First-principles data

Task: estimate the DFT (PBEsol) result for IrScCaSrO6 in F-43m.
Answer: density of states within about 0.2 eV of the Fermi energy 0.542 states/eV per atom and DOS spin polarization near E_F -1.86 %

Q: What does DFT (PBE) give for NiAs-type TiTe in P63/mmc?
A: The density of states within about 0.2 eV of the Fermi energy is 0.746 states/eV per atom.

Q: What does r2SCAN meta-GGA give for a sheet of Sn2VS6?
A: The density of states within about 0.2 eV of the Fermi energy is 0.103 states/eV per atom, the DOS spin polarization near E_F is 97.53 % and the max. atomic spin moment m_s is 1.095 μB.

Q: What does DFT (PBEsol) give for AuPdCoFe in Pmmm?
A: The density of states within about 0.2 eV of the Fermi energy is 0.862 states/eV per atom, the average Fermi velocity is 3.118 10⁵ m/s, the DOS spin polarization near E_F is -67.69 % and the max. atomic spin moment m_s is 2.986 μB.

Q: What does r2SCAN meta-GGA give for nickel disilicide (NiSi2) in Fm-3m?
A: The density of states within about 0.2 eV of the Fermi energy is 0.271 states/eV per atom and the average Fermi velocity is 6.660 10⁵ m/s.

Q: What does DFT (PBE) give for PbSnGe2 in Pmm2?
A: The density of states within about 0.2 eV of the Fermi energy is 0.188 states/eV per atom and the average Fermi velocity is 5.695 10⁵ m/s.

Task: estimate the revPBE result for NiHf3Si4 in Pm (in the unit cell of Ti3NiSi4).
Answer: density of states within about 0.2 eV of the Fermi energy 0.398 states/eV per atom

Task: estimate the rSCAN result for HfV3N4 in P4/mmm.
Answer: density of states within about 0.2 eV of the Fermi energy 0.790 states/eV per atom

Q: What does DFT (PBEsol) give for W5Mo in Cmmm (-2% uniaxial strain along [100]) (remark: doubtful: the k-mesh, or the interpolation on it, may be too coarse)?
A: The density of states within about 0.2 eV of the Fermi energy is 0.508 states/eV per atom.

Q: What does r2SCAN meta-GGA give for Ge2SiC in Cm (remark: doubtful: the k-mesh, or the interpolation on it, may be too coarse)?
A: The density of states within about 0.2 eV of the Fermi energy is 0.335 states/eV per atom.

Q: What does DFT (PBE) give for a sheet of TiSSe?
A: The density of states within about 0.2 eV of the Fermi energy is 0.192 states/eV per atom.

Task: estimate the DFT (PBEsol) result for NiPtFe2 in P4/mmm.
Answer: density of states within about 0.2 eV of the Fermi energy 0.671 states/eV per atom, average Fermi velocity 4.097 10⁵ m/s, DOS spin polarization near E_F -27.35 % and max. atomic spin moment m_s 2.703 μB

Q: What does DFT (PBEsol) give for MoWN2 in P-3m1 ((0001) in-plane biaxial strain of +1%)?
A: The density of states within about 0.2 eV of the Fermi energy is 0.431 states/eV per atom, the average Fermi velocity is 7.385 10⁵ m/s, the strain energy per atom is 4.156 meV/atom and the average in-plane stress (tensile positive) is 6.696 GPa.

Q: What does RPBE give for CuTi in P-6m2 (under 5 GPa)?
A: The density of states within about 0.2 eV of the Fermi energy is 1.159 states/eV per atom and the average Fermi velocity is 2.763 10⁵ m/s.

Task: estimate the r2SCAN meta-GGA result for NbTa2ZrN4 in Cmmm.
Answer: density of states within about 0.2 eV of the Fermi energy 0.371 states/eV per atom

Task: estimate the r2SCAN+rVV10 result for Sn2CTe2 in I4/mmm.
Answer: density of states within about 0.2 eV of the Fermi energy 0.351 states/eV per atom